DFT results

## underdense amorphous InGaZnO4 of density 5.24 g/cm³, O atom (bonded to 4 In; 3.60 Å from the defect) at an O vacancy (charge +2; the missing O was bonded to 1 In and 2 Ga; nearest metals Ga at 1.9 Å, Ga at 2.2 Å, In at 2.7 Å, Ga at 3.2 Å and Zn at 3.5 Å)
r2SCAN results
remark: such values missed their lab check; a learned potential made the glass
¹⁷O NMR quadrupolar coupling parameter C_Q: 0.92 MHz
EFG tensor asymmetry: 0.75